Compound & Symmetry & System & Functional & Result \\
\hline
FeAl6Ge2 & P-62m & - & PBEsol+DMFT & maximum PM-phase persistent d-shell moment 0.182 Bohr magnetons; largest unscreened (instantaneous) d-shell local moment 1.606 Bohr magnetons; mass enhancement factor 1.135 \\
SrMnIrAs2 (strontium manganese iridium arsenide) & F222 & - & PBEsol+DMFT & maximum PM-phase persistent d-shell moment 2.443 Bohr magnetons; largest unscreened (instantaneous) d-shell local moment 2.915 Bohr magnetons \\
Fe5Mn3 & I4/mmm & - & PBEsol+DMFT & maximum PM-phase persistent d-shell moment 1.970 Bohr magnetons; largest unscreened (instantaneous) d-shell local moment 2.690 Bohr magnetons \\
TiOsFeAl intermetallic & F-43m & under biaxial strain of +1.2% in the (001) plane & PBEsol+DMFT & maximum PM-phase persistent d-shell moment 0.652 Bohr magnetons; largest unscreened (instantaneous) d-shell local moment 1.841 Bohr magnetons; mass enhancement factor 1.527 \\